DFT results

sodium bismuth disulfide in R$\bar{3}$m by r2SCAN (remark: without LO-TO splitting) -> highest zone-center phonon 257 cm⁻¹
Pb$_{2}$TiO$_{4}$ in P4$_{2}$/mbc by r²SCANh (remark: without LO-TO splitting) -> highest zone-center phonon 670 cm⁻¹
LiBa3Nb2O5(BO3)2F in Amm2 by r2SCAN (remark: without LO-TO splitting) -> highest zone-center phonon 1374 cm⁻¹
α-Bi$_{2}$O$_{2}$(SeO$_{3}$) in Aem2 by r²SCAN+rVV10 (remark: without LO-TO splitting) -> highest zone-center phonon 817 cm⁻¹
TiGeWO6 in Cmmm by r2SCAN (remark: without LO-TO splitting) -> highest zone-center phonon 888 cm⁻¹
aluminum trifluoride in P4/nmm by r2SCAN (remark: without LO-TO splitting) -> highest zone-center phonon 790 cm⁻¹
cubic strontium hafnium oxide in Pm$\bar{3}$m by PBE0 (remark: without LO-TO splitting) -> highest zone-center phonon 591 cm⁻¹
KCu$_{2}$ScB$_{2}$S$_{6}$ in P$\bar{3}$ by HSE06 (remark: without LO-TO splitting) -> highest zone-center phonon 849 cm⁻¹